Q: What does DFT-r2SCAN give for CoPN2 (Fdd2)?
A: The highest vibration at Γ, without the longitudinal shift is 980 cm⁻¹, the lowest optical vibration is 105 cm⁻¹ and the root-mean-square frequency of the vibrations is 572 cm⁻¹.

Task: estimate the DFT-r2SCAN result for Zn$_{2}$Ba$_{3}$Ge$_{4}$ (P$\bar{6}$2m).
Answer: formation energy -0.62 eV/atom

Q: What does DFT-r2SCAN give for Zn$_{5}$Ba (P6/mmm)?
A: The density is 6.52 g/cm³, the energy above competing phases is 80 meV/atom, the cohesive energy is 1.74 eV/atom and the states at Fermi level is 0.41 per eV per atom.

Task: estimate the HSEsol result for LiMgBS3 (Cc).
Answer: electronic permittivity 4.11, lowest optical vibration at Γ 62 cm⁻¹ and highest vibration at Γ, with the longitudinal shift 942 cm⁻¹

Q: What does DFT-HSE06 give for NH$_{4}$F-I?
A: The calculated least direct gap is 8.04 eV.

Q: What does r2SCAN, from the optical spectrum give for CuPd$_{6}$Fe$_{2}$ (Fmmm)?
A: The plasma energy of the free electrons is 5.72 eV.

Q: What does r2SCAN+U give for V$_{2}$CeSrO$_{8}$ (I$\bar{4}$) (spin-restricted)?
A: The formation energy is -2.98 eV/atom.

Q: What does G0W0@r2SCAN (with r2SCAN's spin-orbit coupling added) give for HfPtS$_{4}$ (R$\bar{3}$m)?
A: The calculated least direct gap by G0W0 with spin-orbit coupling is 2.43 eV and the calculated excess of the least direct gap over the band gap by G0W0 with spin-orbit coupling is 0.60 eV.

Task: estimate the DFT-r2SCAN result for the (01$\bar{1}$3) facet of Ti$_{5}$Al$_{4}$MgN$_{10}$ (P3m1).
Answer: surface energy 2.13 J/m2

Q: What does Monte Carlo on r2SCAN's valleys give for In$_{6}$AsP$_{5}$ (P31m) (bands: r2scan, direction: fastest, kelvin: 300, field: 100, length: 50)?
A: The mean velocity of electrons over their first 50 nm at 100 kV/cm is 5.56 10⁷ cm/s and the electron mobility along the field by Monte Carlo is 5800 cm²/(V s).

Q: What does DFT-PBEsol give for Be$_{3}$Co$_{3}$SiB$_{2}$ (P$\bar{6}$2m)?
A: The formation energy is -0.25 eV/atom.

Q: What does DFT-r2SCAN give for Al$_{6}$Mg$_{5}$O$_{14}$ (P$\bar{1}$)?
A: The free path beyond which half of the heat is carried at 300 K by the Boltzmann equation in r2SCAN is 65.8 nm and the share of the heat-carrying phonons' scattering that is by four-phonon collisions at 300 K by the Boltzmann equation in r2SCAN is 2.6 %.